Simulation summary

formula; case; functional; valence band maximum below the vacuum level [eV]
SnO2; sheet, two layers, parallel, O over O; GGA-PBEsol; 8.3